| compound | space group | system | measured | theory | WF [eV] |
|---|---|---|---|---|---|
| Ge₂Rh₄Y | Pnma, no. 62 | (101) facet | - | r2SCAN meta-GGA | 4.48 |
| Al₅HfNi₂ | I4/mmm, no. 139 | (114) facet, spin-paired calculation | - | r2SCAN+rVV10 | 4.58 |
| mu-Nb6Fe7 | R-3m | (01-12) surface | - | r2SCAN meta-GGA | 4.16 |
| Ge₂Zr₃ | P4/mbm, no. 127 | (100) facet | - | r2SCAN meta-GGA | 3.62 |
| Nb₄RuTa₄ | I4/mmm, no. 139 | (110) facet | - | r2SCAN+rVV10 | 4.82 |
| AsCV₂ MAX phase | - | (101̄2) facet | - | r2SCAN meta-GGA | 3.74 |
| Li2SrAl2Sn2 | R-3m | (10-17) surface | - | r2SCAN meta-GGA | 3.99 |
| Ga₂LuPd | Cmcm, no. 63 | (010) facet | - | r2SCAN+rVV10 | 4.54 |
| In₃Te₂ | R3̄m, no. 166 | (0001) facet | - | r2SCAN meta-GGA | 4.79 |
| Co₂In₃Zr₃ | P6̄2m, no. 189 | (101̄0) facet | - | r2SCAN meta-GGA | 4.11 |
| Rh₆Si₄Tm | P6̄m2, no. 187 | (112̄2) facet | - | r2SCAN meta-GGA | 4.34 |
| Ir₅Ti₆V | Cmmm, no. 65 | (100) facet | - | r2SCAN meta-GGA | 4.50 |
| YZr | Pbcm, no. 57 | (100) facet | - | DFT (PBEsol) | 2.78 |
| Ag₅Au₅Zn₂ | C2/m, no. 12 | (010) facet | - | r2SCAN meta-GGA | 4.52 |
| CaPr₂Sn₂ | P4/mbm, no. 127 | (301) facet | - | r2SCAN meta-GGA | 3.33 |
| Ag₆F₁₂V | R3̄, no. 148 | (112̄0) facet | - | r2SCAN meta-GGA | 6.22 |
| Os | Fm-3m | (111) surface | Os (P63/mmc): work function 5.93 eV (Richardson value, thermionic emission) | r2SCAN meta-GGA | 5.28 |
| ZrMnSi2 | Immm | (100) surface | - | DFT (PBEsol) | 4.14 |
| Fe₃GaSi₂ | P4/mmm, no. 123 | (001) facet, spin-paired calculation | - | r2SCAN meta-GGA | 4.38 |
| CaIn | Pm-3m | (110) surface | - | r2SCAN+rVV10 | 3.21 |
| Mg5Ag3 | I4/mcm | (101) surface | - | r2SCAN meta-GGA | 3.95 |
| GaNb₅Sb₂ | I4/mcm, no. 140 | (101) facet | - | r2SCAN meta-GGA | 4.07 |
| CNZr₄ | I4₁md, no. 109 | (110) facet | - | r2SCAN meta-GGA | 3.14 |
| Nb3Al2 | P4/mbm | (201) surface | - | r2SCAN meta-GGA | 4.47 |